Simulation summary

r2SCAN+D3(BJ)+SOC run on TaNbSe (space group I4mm, #107) (remark: doubtful: it includes the strain energy of another functional's geometry) finished: ΔE relative to the P4mm ordered structure (54% unlike pairs) = -19.46 meV atom⁻¹